Computed values

Formula	Symmetry	System	Method	Remark	Result
Ba8Mg	I4/mmm, No. 139	-	BEEF-vdW	doubtful: it includes the strain energy of another functional's geometry	formation enthalpy 0.02 eV atom⁻¹
SnZnGe2O6	R3, No. 146	V_O^{×} center (2-fold site), 40-atom cell	r²SCAN-L	-	electronic density of states near the Fermi level (within about 0.4 eV) 0.004 states/eV per atom